When vacancy–substitutional complex V_Se–Co_Mo in a freestanding 2H-MoSe2 sheet is calculated with r2SCAN+rVV10 (remark: not checked against measurements), the complex binding energy for neutral defects (isolated defects minus complex) is 1.58 eV. We ran rev-vdW-DF2 on Nb on Mo's site beside F on S's site in free-standing monolayer 2H-MoS2 (remark: not checked against measurements) and found that its complex binding energy for neutral defects (isolated defects minus complex) is 1.68 eV.